Relaxed structures from a DFT study of these cases:
- an In dangling bond (backed by two P and one O) with added H near the interface of HfO2 on In-terminated InP(001)
- an In dangling bond (backed by two P and one O) near the interface of HfO2 on In-terminated InP(001)

They can include metastable forms and reference structures, such as a clean host or a free molecule. Learned potentials proposed many of the starting structures, and made any amorphous part.

A periodic cell (H3Hf40In48O91P40, charge +1), relaxed in r2SCAN:
222
Lattice="11.8136 0 0 0 11.8136 0 -0.8021 0.7051 27.9106" pbc="T T T"
In 9.143 5.575 0.141
O 1.336 1.603 0.229
In 11.664 8.822 0.218
In 5.262 9.228 0.204
H 9.578 10.436 0.231
In 8.758 0.143 0.569
In 11.525 3.102 0.7
In 2.725 0.118 1.128
P 7.152 4.489 1.486
P 3.97 7.549 1.615
P 10.032 7.474 1.621
P 1.307 4.819 1.655
P 6.918 10.525 1.726
P 4.305 1.904 1.849
P 1.032 10.348 1.981
P 10.02 1.668 2.119
In 5.576 6.03 2.916
In 8.48 8.999 3.05
In 2.62 3.313 3.217
In 11.547 6.087 3.179
In 5.593 0.186 3.298
In 8.411 3.154 3.302
In 2.637 8.914 3.331
In 11.492 0.126 3.46
P 6.952 7.544 4.532
P 1.23 1.704 4.723
P 10.016 4.625 4.696
P 4.19 4.692 4.672
P 9.923 10.393 4.713
P 4.078 10.509 4.742
P 7.037 1.64 4.813
P 1.13 7.5 4.791
In 8.129 5.775 5.851
In 2.635 0.2 6.23
In 5.508 3.125 6.203
In 11.482 3.107 6.199
In 2.679 6.072 6.211
In 5.564 9.006 6.175
In 11.541 9.091 6.18
In 8.545 11.937 6.212
H 9.447 6.894 7.095
P 1.158 4.604 7.649
P 10.039 1.594 7.677
P 4.087 1.675 7.709
P 6.992 4.577 7.737
P 4.1 7.572 7.704
P 7.075 10.448 7.664
P 1.152 10.551 7.707
P 10.227 7.753 7.92
In 8.572 3.086 9.133
In 5.612 11.983 9.086
In 2.607 3.163 9.168
In -0.209 6.044 9.249
In 5.537 6.112 9.225
In 2.611 9.05 9.185
In 11.492 11.975 9.246
In 8.503 9.08 9.284
P 7.08 1.605 10.591
P 10.024 4.588 10.592
P 4.132 10.557 10.569
P 1.149 1.713 10.658
P 4.011 4.662 10.691
P 7.071 7.532 10.69
P 1.16 7.594 10.716
P 10.076 10.442 10.752
In 5.53 3.084 11.983
In 2.68 12.045 12.04
In -0.257 3.257 12.149
In 8.577 6.011 12.135
In 5.577 9.095 12.066
In 8.537 11.927 12.113
In 2.539 6.137 12.282
In -0.336 8.92 12.361
P 10.005 1.706 13.453
P 6.986 4.518 13.452
P 1.319 10.548 13.529
P 4.156 1.65 13.604
P 4.114 7.717 13.589
P 7.027 10.505 13.607
P 0.947 4.782 13.792
P 9.982 7.334 13.755
In 11.369 11.887 14.713
In 2.821 3.434 14.759
In 5.629 6.128 14.827
In 8.32 2.918 14.869
In 8.404 8.898 15.014
In 2.964 9.394 15.121
In 5.757 12.127 15.114
O 10.188 10.202 15.17
O 3.983 5.071 15.6
In 11.007 6.018 15.806
O 7.237 1.501 15.937
O 9.495 4.34 15.896
O 7.109 7.174 15.893
O 4.47 10.629 16.039
H 2.112 8.957 16.546
O -0.396 7.955 16.73
O 2.5 3.087 16.809
O -0.18 11.839 16.769
O 0.95 5.661 17.139
Hf 10.716 9.879 17.057
O 8.623 9.059 17.162
Hf 3.126 5.125 17.439
O 5.063 1.172 17.579
O 6.996 3.644 17.69
Hf 8.927 4.107 17.799
O 2.998 7.13 17.846
O 6.819 11.257 17.782
O 9.108 2.066 17.915
O 10.254 5.782 17.933
Hf 7.194 7.413 17.881
O -0.055 2.846 17.96
Hf 4.84 10.872 17.973
Hf 7.106 1.537 18.149
Hf 3.396 2.028 18.24
Hf 0.978 7.565 18.232
O 4.394 3.868 18.349
O 5.825 8.821 18.27
O 9.752 11.152 18.317
Hf 10.927 1.1 18.388
O 5.468 6.322 18.355
O 0.582 9.559 18.351
O 2.934 11.798 18.425
Hf 0.068 4.569 18.813
O 7.843 5.618 18.953
Hf 8.108 10.197 19.023
O 2.042 4.87 19.216
Hf 5.982 4.577 19.446
Hf 4.249 7.677 19.421
O 8.503 7.997 19.405
O 3.983 9.786 19.539
O 9.925 4.169 19.618
O 0.454 11.916 19.618
Hf 1.869 10.453 19.677
O 6.297 2.599 19.838
O -0.21 6.869 19.888
O 2.144 8.194 19.948
O 7.728 12.284 19.894
Hf 9.516 6.35 20.027
O 3.083 2.49 20.156
O 10.398 1.51 20.516
O 4.157 5.632 20.504
O 6.799 9.83 20.622
O 9.504 10.143 20.605
O 5.004 12.12 20.651
O 0.314 4.066 20.797
Hf 2.321 4.31 21.169
O 0.544 9.906 21.347
Hf 10.955 11.487 21.253
Hf 6.77 1.414 21.401
O 4.854 8.013 21.383
Hf 4.974 10.232 21.428
Hf 10.244 3.304 21.48
O 6.492 5.004 21.487
O 2.832 11.101 21.492
O 9.306 5.232 21.742
Hf 0.983 7.801 21.708
Hf 3.385 1.268 21.756
O 8.239 2.751 22.045
Hf 8.212 9.905 22.114
O 1.98 2.686 22.32
Hf 5.014 6.147 22.329
O 1.826 5.992 22.359
O 5.012 2.109 22.525
O 8.216 7.98 22.494
O 6.719 11.419 22.602
O 0.437 12.278 22.615
O 9.668 11.232 22.836
O -0.48 7.72 22.93
O 2.298 8.761 22.979
O 3.915 4.539 23.07
Hf 7.856 4.624 23.158
O -0.602 3.414 23.268
Hf 1.627 10.693 23.258
O 4.615 10.208 23.412
O 2.741 0.763 23.754
Hf 0.768 2.069 23.911
O 6.519 6.077 23.855
O 4.028 6.808 24.131
O 6.555 3.288 24.338
O 9.086 5.955 24.317
O 8.042 9.854 24.255
O -0.061 10.025 24.292
Hf 4.611 3.006 24.398
Hf 2.223 5.674 24.395
Hf 8.044 7.756 24.476
O 8.965 3.438 24.572
Hf 6.253 10.894 24.603
O 10.838 0.925 24.74
O 2.182 3.596 24.69
O 0.188 5.905 24.795
O 5.992 8.484 24.759
Hf 3.732 8.819 24.763
Hf 9.881 10.806 24.801
O 5.232 0.919 24.932
Hf -0.121 8.044 24.895
Hf 10.438 4.666 25.145
O 2.452 10.375 25.119
O 1.961 7.611 25.276
O 7.96 12.036 25.279
O 9.794 8.583 25.389
Hf 7.819 2.155 25.598
Hf 5.489 6.563 25.707
Hf 3.407 12.093 25.767
O 1.432 1.229 25.904
O -0.081 3.244 25.894
O 4.968 4.632 25.958
O 4.835 10.446 26.082
O 3.717 2.386 26.395
O 7.338 6.894 26.386
Hf -0.611 1.197 26.632
Hf 1.849 3.277 26.679
O 2.234 5.233 26.694
O 4.18 7.81 26.653
O 10.678 11.074 26.746
O 9.404 2.011 26.964
O 9.793 5.038 27.112
O 0.187 8.194 27.061
O 6.745 2.26 27.301
In 1.996 7.18 27.476
O 3.13 11.572 27.736
In 5.117 3.466 27.792

A periodic cell (H3Hf40In48O91P40, net moment 1 μB), relaxed in r2SCAN:
222
Lattice="11.8136 0 0 0 11.8136 0 -0.8021 0.7051 27.9106" pbc="T T T"
In 9.146 5.584 0.15
O 1.328 1.612 0.221
In 11.658 8.819 0.224
In 5.266 9.246 0.221
H 9.616 10.467 0.276
In 8.768 0.167 0.59
In 11.533 3.12 0.72
In 2.724 0.126 1.129
P 7.156 4.5 1.476
P 1.314 4.841 1.649
P 3.99 7.549 1.615
P 10.028 7.48 1.631
P 6.924 10.545 1.718
P 4.3 1.918 1.833
P 1.032 10.352 1.965
P 10.012 1.709 2.13
In 5.621 6.051 2.947
In 8.457 9.008 3.069
In 2.627 3.333 3.215
In 11.538 6.074 3.2
In 5.594 0.202 3.293
In 8.409 3.21 3.334
In 2.639 8.918 3.32
In 11.49 0.139 3.438
P 6.997 7.523 4.56
P 1.235 1.704 4.695
P 4.202 4.707 4.652
P 9.992 4.661 4.715
P 9.926 10.417 4.693
P 4.079 10.514 4.723
P 7.039 1.654 4.798
P 1.131 7.512 4.78
In 11.468 3.116 6.149
In 8.42 6.08 6.114
In 5.588 9.008 6.14
In 2.628 0.196 6.211
In 5.545 3.171 6.188
In 2.701 6.096 6.19
In 11.499 9.062 6.173
In 8.546 11.953 6.203
P 9.812 7.698 7.53
P 1.202 4.57 7.567
P 10.038 1.611 7.665
P 4.116 1.668 7.665
P 7.02 4.623 7.683
P 4.122 7.581 7.692
P 1.127 10.537 7.675
P 7.069 10.464 7.651
H 10.573 6.787 8.298
In 2.629 3.132 9.129
In 8.522 3.097 9.096
In 2.62 9.066 9.146
In 5.609 11.986 9.068
In 5.554 6.085 9.209
In 8.492 9.06 9.247
In 11.486 11.97 9.226
In 0.305 5.517 9.738
P 7.064 1.605 10.583
P 1.141 1.709 10.638
P 9.926 4.592 10.593
P 4.124 10.57 10.557
P 3.993 4.667 10.676
P 7.045 7.549 10.684
P 1.146 7.682 10.712
P 10.057 10.431 10.72
In 5.521 3.099 11.963
In 2.66 12.042 12.022
In -0.276 3.283 12.115
In 8.532 6.034 12.136
In 5.563 9.11 12.053
In 8.526 11.923 12.082
In 2.517 6.17 12.268
In 11.443 8.946 12.365
P 10.003 1.695 13.432
P 6.969 4.515 13.462
P 1.311 10.554 13.537
P 4.139 1.659 13.589
P 4.114 7.728 13.593
P 7.021 10.511 13.599
P 0.925 4.794 13.799
P 9.965 7.337 13.752
In 11.361 11.895 14.713
In 2.805 3.442 14.751
In 5.619 6.13 14.824
In 8.322 2.906 14.851
In 8.394 8.903 15.008
In 2.959 9.399 15.121
In 5.747 12.139 15.091
O 10.183 10.204 15.172
O 3.972 5.074 15.602
In 11.02 6.007 15.786
O 7.229 1.502 15.937
O 9.493 4.328 15.889
O 7.103 7.174 15.895
O 4.47 10.639 16.037
H 2.129 8.972 16.565
O -0.39 7.952 16.724
O 2.5 3.085 16.808
O -0.182 11.835 16.772
O 0.955 5.659 17.147
Hf 10.713 9.873 17.054
O 8.621 9.058 17.162
Hf 3.124 5.121 17.439
O 5.062 1.171 17.591
O 6.996 3.639 17.695
Hf 8.928 4.103 17.789
O 3 7.126 17.848
O 6.819 11.254 17.786
O 9.109 2.06 17.913
O 10.257 5.776 17.924
Hf 7.193 7.411 17.878
O -0.051 2.839 17.961
Hf 4.84 10.873 17.969
Hf 7.106 1.534 18.147
Hf 3.393 2.027 18.241
Hf 0.979 7.564 18.227
O 5.824 8.818 18.269
O 9.751 11.147 18.319
Hf 10.927 1.094 18.387
O 4.395 3.865 18.35
O 5.47 6.32 18.358
O 0.575 9.556 18.356
O 2.931 11.795 18.425
Hf 0.069 4.566 18.81
O 7.845 5.615 18.946
Hf 8.108 10.193 19.024
O 2.044 4.858 19.219
Hf 5.984 4.573 19.444
Hf 4.249 7.675 19.42
O 8.506 7.993 19.404
O 3.983 9.784 19.537
O 9.925 4.163 19.61
O 0.455 11.914 19.62
Hf 1.868 10.449 19.676
O 6.296 2.594 19.84
O -0.209 6.863 19.883
O 2.144 8.193 19.948
O 7.728 12.281 19.896
Hf 9.518 6.344 20.018
O 3.083 2.485 20.157
O 10.397 1.505 20.515
O 4.154 5.631 20.505
O 6.799 9.826 20.622
O 9.504 10.139 20.606
O 5.003 12.116 20.655
O 0.311 4.066 20.796
Hf 2.32 4.307 21.172
O 0.543 9.902 21.346
Hf 10.955 11.483 21.254
Hf 6.768 1.409 21.402
O 4.854 8.011 21.383
Hf 4.973 10.228 21.429
Hf 10.243 3.3 21.475
O 6.492 5 21.483
O 2.832 11.095 21.493
O 9.304 5.228 21.734
Hf 0.984 7.797 21.71
Hf 3.384 1.263 21.759
O 8.239 2.747 22.044
Hf 8.211 9.902 22.115
O 1.976 2.681 22.319
Hf 5.014 6.142 22.328
O 1.825 5.987 22.361
O 5.01 2.104 22.526
O 8.215 7.978 22.491
O 6.716 11.413 22.604
O 0.436 12.273 22.616
O 9.666 11.232 22.835
O -0.478 7.716 22.93
O 2.295 8.757 22.98
O 3.916 4.535 23.066
Hf 7.858 4.62 23.157
O -0.606 3.402 23.258
Hf 1.627 10.689 23.259
O 4.614 10.199 23.413
O 2.74 0.758 23.753
Hf 0.763 2.067 23.913
O 6.521 6.073 23.85
O 4.03 6.805 24.127
O 6.556 3.282 24.332
O 9.089 5.951 24.308
O 8.044 9.849 24.254
O -0.061 10.02 24.289
Hf 4.61 3.004 24.4
Hf 2.224 5.671 24.403
Hf 8.047 7.751 24.475
O 8.964 3.438 24.575
Hf 6.251 10.885 24.606
O 10.839 0.919 24.741
O 2.184 3.591 24.687
O 0.186 5.901 24.795
O 5.996 8.48 24.759
Hf 3.73 8.812 24.773
Hf 9.881 10.803 24.802
O 5.234 0.911 24.931
Hf -0.118 8.04 24.899
O 2.45 10.371 25.12
Hf 10.434 4.665 25.157
O 1.962 7.606 25.281
O 7.958 12.027 25.28
O 9.795 8.576 25.385
Hf 7.817 2.147 25.597
Hf 5.494 6.558 25.707
Hf 3.407 12.09 25.768
O 1.432 1.223 25.907
O -0.076 3.234 25.873
O 4.965 4.627 25.947
O 4.831 10.437 26.084
O 3.719 2.383 26.386
O 7.346 6.885 26.378
Hf -0.614 1.194 26.636
O 4.183 7.794 26.646
Hf 1.851 3.27 26.678
O 2.231 5.229 26.685
O 10.674 11.069 26.74
O 9.402 2.008 26.955
O 9.801 5.044 27.112
O 0.186 8.196 27.058
O 6.743 2.263 27.293
In 1.988 7.171 27.495
O 3.132 11.582 27.735
In 5.123 3.475 27.795

A periodic cell (H3Hf40In48O91P40, net moment 1 μB), relaxed in r2SCAN:
222
Lattice="11.8136 0 0 0 11.8136 0 -0.8021 0.7051 27.9106" pbc="T T T"
O 1.335 1.61 0.22
In 9.149 5.594 0.158
In 11.671 8.823 0.228
In 5.266 9.244 0.221
H 9.556 10.463 0.188
In 8.749 0.158 0.591
In 11.521 3.104 0.723
In 2.725 0.123 1.134
P 7.159 4.503 1.483
P 1.315 4.826 1.637
P 3.993 7.548 1.623
P 10.037 7.489 1.635
P 6.915 10.542 1.731
P 4.304 1.914 1.839
P 1.035 10.352 1.982
P 10.011 1.678 2.138
In 5.622 6.052 2.96
In 8.461 9.016 3.074
In 2.626 3.327 3.215
In 11.563 6.082 3.192
In 5.59 0.2 3.307
In 8.418 3.2 3.33
In 2.637 8.911 3.339
In 11.488 0.119 3.474
P 7.011 7.525 4.568
P 1.236 1.705 4.712
P 4.196 4.7 4.662
P 10.015 4.654 4.693
P 9.918 10.393 4.724
P 4.079 10.512 4.741
P 7.035 1.661 4.803
P 1.123 7.513 4.801
In 8.441 6.059 6.093
In 5.597 9.005 6.15
In 2.618 0.185 6.232
In 11.486 3.136 6.166
In 5.53 3.158 6.204
In 2.698 6.095 6.194
In 8.553 11.968 6.197
In 11.414 8.972 6.272
P 1.184 4.609 7.626
P 7.068 10.491 7.647
P 10.045 1.626 7.666
P 4.082 1.686 7.688
P 7.016 4.603 7.676
P 4.123 7.585 7.696
P 1.116 10.522 7.688
P 9.728 7.293 7.944
H 8.904 6.438 8.799
In 8.551 3.123 9.11
In 5.602 12.007 9.073
In 2.616 3.171 9.155
In -0.215 6.043 9.194
In 5.577 6.101 9.196
In 2.616 9.064 9.156
In 11.503 11.991 9.216
In 8.493 9.115 9.252
P 7.081 1.615 10.581
P 10.044 4.574 10.596
P 4.13 10.566 10.56
P 1.153 1.722 10.651
P 4.018 4.675 10.677
P 1.149 7.598 10.672
P 7.056 7.563 10.694
P 10.083 10.454 10.723
In 5.53 3.092 11.968
In 2.677 12.048 12.025
In -0.264 3.246 12.15
In 8.579 6.023 12.098
In 5.555 9.094 12.063
In 8.533 11.925 12.086
In 2.522 6.138 12.247
In -0.341 8.918 12.321
P 6.99 4.529 13.436
P 9.999 1.692 13.453
P 1.315 10.543 13.514
P 4.156 1.653 13.595
P 4.086 7.72 13.587
P 7.028 10.501 13.594
P 9.983 7.335 13.739
P 0.948 4.78 13.787
In 11.368 11.877 14.705
In 2.827 3.439 14.752
In 5.625 6.136 14.802
In 8.314 2.92 14.853
In 8.405 8.894 15
In 2.954 9.403 15.119
In 5.765 12.125 15.089
O 10.185 10.198 15.172
O 3.994 5.071 15.6
In 11.022 6.014 15.784
O 7.231 1.506 15.935
O 9.498 4.334 15.886
O 7.101 7.177 15.885
O 4.475 10.637 16.033
H 2.13 8.994 16.57
O -0.384 7.952 16.722
O 2.508 3.09 16.806
O -0.178 11.83 16.766
O 0.96 5.659 17.135
Hf 10.715 9.871 17.054
O 8.624 9.054 17.157
Hf 3.136 5.124 17.435
O 5.066 1.172 17.594
O 7.001 3.641 17.69
Hf 8.933 4.104 17.788
O 3.004 7.131 17.843
O 6.824 11.255 17.78
O 9.114 2.062 17.91
O 10.264 5.777 17.92
Hf 7.198 7.412 17.871
O -0.043 2.836 17.958
Hf 4.843 10.875 17.965
Hf 7.11 1.536 18.146
Hf 3.397 2.028 18.24
Hf 0.984 7.562 18.228
O 5.832 8.82 18.269
O 9.752 11.147 18.315
Hf 10.931 1.092 18.382
O 4.4 3.866 18.35
O 5.472 6.322 18.354
O 0.577 9.553 18.358
O 2.934 11.796 18.421
Hf 0.076 4.564 18.802
O 7.85 5.617 18.941
Hf 8.109 10.193 19.023
O 2.049 4.868 19.213
Hf 5.989 4.577 19.443
Hf 4.254 7.677 19.419
O 8.509 7.994 19.4
O 3.988 9.786 19.534
O 9.932 4.166 19.606
O 0.458 11.913 19.615
Hf 1.873 10.45 19.675
O 6.304 2.599 19.838
O -0.205 6.865 19.881
O 2.15 8.192 19.947
O 7.73 12.283 19.893
Hf 9.524 6.345 20.014
O 3.086 2.487 20.155
O 10.401 1.506 20.511
O 4.162 5.632 20.503
O 6.803 9.828 20.623
O 9.505 10.143 20.604
O 5.008 12.12 20.655
O 0.319 4.065 20.788
Hf 2.325 4.311 21.168
O 0.548 9.904 21.344
Hf 10.96 11.485 21.252
Hf 6.773 1.414 21.402
O 4.857 8.012 21.38
Hf 4.977 10.231 21.428
Hf 10.249 3.301 21.472
O 6.5 5.005 21.481
O 2.837 11.098 21.49
O 9.312 5.233 21.73
Hf 0.992 7.799 21.711
Hf 3.39 1.267 21.759
O 8.246 2.751 22.041
Hf 8.215 9.907 22.117
O 1.984 2.686 22.318
Hf 5.02 6.145 22.329
O 1.831 5.989 22.359
O 5.017 2.109 22.525
O 8.219 7.984 22.495
O 6.723 11.419 22.602
O 0.441 12.276 22.613
O 9.675 11.23 22.836
O -0.47 7.721 22.932
O 2.303 8.761 22.978
O 3.925 4.538 23.067
O -0.597 3.402 23.25
Hf 7.868 4.626 23.156
Hf 1.632 10.693 23.258
O 4.623 10.202 23.412
O 2.742 0.758 23.751
Hf 0.769 2.072 23.911
O 6.527 6.074 23.851
O 4.035 6.807 24.127
O 6.568 3.284 24.334
O 9.095 5.958 24.309
O 8.046 9.856 24.259
O -0.055 10.026 24.292
Hf 4.621 3.009 24.404
Hf 2.229 5.673 24.404
Hf 8.052 7.757 24.479
O 8.978 3.446 24.569
Hf 6.255 10.897 24.606
O 10.844 0.921 24.741
O 2.192 3.593 24.686
O 0.191 5.905 24.798
O 6 8.48 24.759
Hf 3.738 8.815 24.773
Hf 9.887 10.808 24.805
O 5.232 0.916 24.928
Hf -0.111 8.046 24.901
O 2.457 10.374 25.118
Hf 10.437 4.675 25.168
O 1.968 7.61 25.28
O 7.965 12.043 25.267
O 9.801 8.582 25.386
Hf 7.836 2.159 25.602
Hf 5.499 6.561 25.708
Hf 3.409 12.093 25.77
O 1.438 1.227 25.904
O -0.069 3.24 25.869
O 4.975 4.628 25.949
O 4.838 10.443 26.085
O 3.724 2.387 26.39
O 7.351 6.888 26.381
Hf -0.606 1.199 26.635
O 4.189 7.798 26.647
Hf 1.855 3.274 26.678
O 2.242 5.233 26.678
O 10.68 11.075 26.747
O 9.418 2.029 26.959
O 9.799 5.048 27.117
O 0.195 8.2 27.059
O 6.748 2.266 27.293
In 1.996 7.171 27.497
O 3.13 11.58 27.735
In 5.127 3.476 27.8

A periodic cell (H3Hf40In48O91P40, net moment 1 μB), relaxed in r2SCAN:
222
Lattice="11.8136 0 0 0 11.8136 0 -0.8021 0.7051 27.9106" pbc="T T T"
O 1.32 1.62 0.223
In 9.142 5.588 0.153
In 11.656 8.827 0.231
In 5.258 9.259 0.228
H 9.646 10.49 0.336
In 8.771 0.188 0.596
In 11.551 3.156 0.721
In 2.719 0.131 1.133
P 7.144 4.509 1.478
P 10.025 7.484 1.636
P 3.959 7.567 1.605
P 1.326 4.861 1.672
P 6.918 10.563 1.711
P 4.292 1.927 1.834
P 1.024 10.364 1.973
P 10.006 1.763 2.11
In 5.585 6.061 2.921
In 8.448 9.021 3.059
In 2.631 3.338 3.233
In 11.534 6.087 3.215
In 5.588 0.213 3.295
In 8.408 3.237 3.347
In 2.622 8.923 3.334
In 11.484 0.194 3.405
P 6.956 7.532 4.516
P 9.914 10.48 4.637
P 1.233 1.716 4.71
P 4.198 4.721 4.669
P 9.996 4.675 4.743
P 4.072 10.521 4.725
P 7.032 1.673 4.799
P 1.119 7.518 4.811
In 8.37 6.1 6.076
In 5.585 9.011 6.135
In 11.463 9.126 6.125
In 2.622 0.195 6.224
In 11.483 3.129 6.181
In 5.545 3.182 6.206
In 2.691 6.088 6.221
In 8.538 11.964 6.197
P 9.63 7.881 7.359
P 1.231 4.544 7.636
P 7.037 10.498 7.641
P 10.043 1.607 7.669
P 4.104 1.68 7.672
P 7.044 4.623 7.7
P 4.13 7.58 7.699
P 1.126 10.519 7.687
H 10.521 6.958 8.129
In 8.562 3.103 9.119
In 5.595 12.004 9.065
In 2.648 3.124 9.165
In 5.566 6.086 9.208
In 2.614 9.035 9.167
In 8.456 9.1 9.229
In 11.491 11.968 9.224
In -0.09 5.92 9.31
P 7.088 1.594 10.582
P 10.039 4.541 10.625
P 4.135 10.55 10.558
P 1.156 1.695 10.655
P 4.024 4.652 10.692
P 7.082 7.527 10.683
P 1.197 7.576 10.735
P 10.08 10.402 10.712
In 5.546 3.074 11.975
In 2.684 12.024 12.033
In 8.593 6 12.121
In 5.58 9.08 12.052
In 8.55 11.899 12.079
In -0.25 3.219 12.168
In 2.569 6.127 12.299
In -0.327 8.896 12.338
P 7.001 4.506 13.45
P 10.008 1.661 13.459
P 1.326 10.523 13.526
P 4.165 1.635 13.596
P 4.14 7.71 13.612
P 7.042 10.485 13.592
P 0.96 4.762 13.797
P 9.991 7.322 13.752
In 11.383 11.858 14.716
In 2.837 3.418 14.759
In 5.65 6.109 14.831
In 8.33 2.895 14.857
In 8.412 8.88 15.01
In 2.973 9.385 15.125
In 5.774 12.108 15.088
O 10.192 10.182 15.181
O 3.997 5.056 15.608
In 11.02 6.001 15.794
O 7.23 1.494 15.94
O 9.505 4.317 15.892
O 7.132 7.153 15.903
O 4.479 10.633 16.038
H 2.135 8.974 16.567
O -0.387 7.942 16.732
O 2.505 3.077 16.811
O -0.176 11.82 16.777
O 0.955 5.648 17.141
Hf 10.715 9.863 17.064
O 8.623 9.051 17.167
Hf 3.128 5.113 17.438
O 5.064 1.167 17.604
O 6.996 3.636 17.692
Hf 8.928 4.098 17.792
O 3.001 7.119 17.848
O 6.822 11.25 17.783
O 9.111 2.057 17.914
O 10.259 5.769 17.927
Hf 7.199 7.406 17.885
O -0.041 2.828 17.965
Hf 4.842 10.87 17.972
Hf 7.107 1.53 18.149
Hf 3.393 2.019 18.247
Hf 0.982 7.552 18.234
O 5.828 8.814 18.27
O 9.75 11.143 18.321
Hf 10.929 1.086 18.387
O 4.393 3.861 18.357
O 5.473 6.317 18.359
O 0.578 9.544 18.362
O 2.93 11.789 18.424
Hf 0.071 4.556 18.81
O 7.846 5.609 18.951
Hf 8.107 10.19 19.025
O 2.043 4.861 19.219
Hf 5.983 4.571 19.448
Hf 4.25 7.67 19.421
O 8.509 7.987 19.409
O 3.983 9.779 19.538
O 9.926 4.155 19.61
O 0.455 11.907 19.621
Hf 1.87 10.443 19.679
O 6.3 2.594 19.842
O -0.208 6.857 19.887
O 7.724 12.277 19.898
Hf 9.52 6.337 20.022
O 2.147 8.185 19.952
O 3.078 2.482 20.16
O 10.396 1.499 20.514
O 4.155 5.63 20.505
O 6.797 9.823 20.622
O 9.502 10.135 20.607
O 4.999 12.114 20.655
O 0.311 4.06 20.796
Hf 2.318 4.305 21.174
O 0.542 9.898 21.347
Hf 10.954 11.478 21.256
Hf 6.764 1.406 21.404
O 4.853 8.009 21.384
Hf 4.971 10.226 21.433
Hf 10.24 3.293 21.477
O 6.49 4.998 21.485
O 2.831 11.091 21.495
O 9.303 5.222 21.735
Hf 0.982 7.794 21.713
Hf 3.379 1.26 21.761
O 8.237 2.741 22.047
Hf 8.208 9.899 22.115
O 1.974 2.679 22.322
Hf 5.011 6.142 22.331
O 1.821 5.984 22.363
O 5.006 2.101 22.526
O 8.211 7.975 22.491
O 6.71 11.408 22.604
O 0.435 12.27 22.617
O 9.662 11.231 22.835
O -0.483 7.715 22.93
O 2.291 8.753 22.985
O 3.912 4.533 23.065
Hf 7.854 4.617 23.159
O -0.611 3.399 23.258
Hf 1.625 10.686 23.263
O 4.608 10.197 23.416
O 2.737 0.757 23.756
Hf 0.759 2.065 23.916
O 6.518 6.073 23.851
O 4.025 6.805 24.128
O 6.549 3.284 24.328
O 9.086 5.95 24.305
O 8.039 9.847 24.252
O -0.065 10.019 24.29
Hf 4.604 3.004 24.401
Hf 2.219 5.671 24.406
Hf 8.043 7.749 24.475
O 8.957 3.437 24.579
Hf 6.246 10.88 24.609
O 10.837 0.917 24.741
O 2.18 3.592 24.688
O 0.182 5.901 24.794
O 5.992 8.481 24.761
Hf 3.725 8.811 24.779
Hf 9.876 10.802 24.803
O 5.234 0.911 24.932
Hf -0.125 8.04 24.9
O 2.446 10.371 25.123
Hf 10.43 4.665 25.156
O 1.956 7.606 25.285
O 7.953 12.02 25.283
O 9.789 8.576 25.382
Hf 7.805 2.143 25.593
Hf 5.49 6.558 25.709
Hf 3.404 12.091 25.77
O 1.428 1.224 25.909
O -0.082 3.233 25.873
O 4.956 4.627 25.945
O 4.826 10.437 26.088
O 3.716 2.384 26.385
O 7.344 6.883 26.378
Hf -0.623 1.198 26.638
O 4.18 7.79 26.647
Hf 1.847 3.269 26.679
O 2.219 5.229 26.689
O 10.666 11.07 26.74
O 9.389 2 26.947
O 9.806 5.058 27.108
O 0.171 8.198 27.056
O 6.736 2.267 27.289
In 1.974 7.174 27.495
O 3.126 11.591 27.736
In 5.119 3.479 27.797
